Simulation summary

formula	symmetry	system	theory	remark	result
a-InZnO (In:Zn = 1:3)	-	hydroxyl's O at interstitial H (charge +1)	r2SCAN with half a core hole	such values missed their lab check; a learned potential made the glass; some sites include a lasting rearrangement of the glass	onset of the O K-edge absorption (where the cross-section reaches 0.25 Mb, with 1 eV broadening, calibrated to ZnO's measured peak, mean over 31 sites) 533.44 eV; onset of the O K-edge absorption (where the cross-section reaches 0.25 Mb, with 1 eV broadening, calibrated to ZnO's measured peak, lowest of 31 sites) 532.76 eV; onset of the O K-edge absorption (where the cross-section reaches 0.25 Mb, with 1 eV broadening, calibrated to ZnO's measured peak, highest of 31 sites) 534.03 eV; scatter (1σ) of the onset of the O K-edge absorption (over 31 sites) 0.36 eV; onset of the O K-edge absorption (where the cross-section reaches 0.25 Mb, with 1 eV broadening, calibrated to ZnO's measured peak, mean over the 6 sites where it's bonded to 2 In and 1 Zn) 533.16 eV; onset of the O K-edge absorption (where the cross-section reaches 0.25 Mb, with 1 eV broadening, calibrated to ZnO's measured peak, mean over the 4 sites where it's bonded to 1 In and 1 Zn) 532.98 eV
zirconium monocarbide (ZrC)	Fm-3m	Cd solute, chemical potentials bounded by the elemental phases or spontaneous vacancy formation, competing compounds not considered	DFT (r2SCAN)	not checked against measurements	equilibrium activation energy of diffusion as an interstitial, from its most stable site (Zr-rich) 6.74 eV; equilibrium activation energy of diffusion as an interstitial, from its most stable site (C-rich) 5.92 eV